First-principles data

| Crystal | Symmetry | System | Theory | Remark | Result |
|---|---|---|---|---|---|
| 4H-SiC | - | N_C-O_i associate, 4H polytype, charge +1, Cs symmetry, atom: the defect's N, with 4 Si and 1 O as neighbours | r2SCAN meta-GGA | - | on-site force constant (stiffest axis, with all other atoms held) 27.3 eV/Å²; on-site force constant (middle axis, with all other atoms held) 25.6 eV/Å²; on-site force constant (softest axis, with all other atoms held) 13.8 eV/Å² |
| alpha-Al2O3 | R-3c | Zr_Al-H_i associate, charge -2, C3 symmetry, atom: the defect's H, with 1 Al and 1 Zr as neighbours | r2SCAN meta-GGA | - | on-site force constant (stiffest axis, with all other atoms held) 21.4 eV/Å²; on-site force constant (middle axis, with all other atoms held) 4.54 eV/Å²; on-site force constant (softest axis, with all other atoms held) 4.53 eV/Å²; harmonic zero-point energy with H less that with D 83 meV |
| β-Si3N4 | - | O_N-O_N associate, charge 0, C1 symmetry, atom: the defect's O with the longer distance to its nearest Si, with 2 Si as neighbours | r2SCAN meta-GGA | the structure may be metastable in r2SCAN | on-site force constant (stiffest axis, with all other atoms held) 50.2 eV/Å²; on-site force constant (middle axis, with all other atoms held) 14.7 eV/Å²; on-site force constant (softest axis, with all other atoms held) 5.57 eV/Å² |
| Ga1 In1 O4 Zn1 | P2/m | Si_Ga-O_i associate, Ga and Zn ordered in rows, charge -1, C1 symmetry, atom: the defect's O, with 1 Si, 1 Ga and 1 Zn as neighbours | r2SCAN meta-GGA | - | on-site force constant (stiffest axis, with all other atoms held) 40.0 eV/Å²; on-site force constant (middle axis, with all other atoms held) 18.3 eV/Å²; on-site force constant (softest axis, with all other atoms held) 6.15 eV/Å² |